Calculated properties

When the sodium thallium chloride Na2TlCl3 [Pmc2_1, #26] is calculated with r2SCAN+rVV10, the formation enthalpy is -1.8 eV per atom.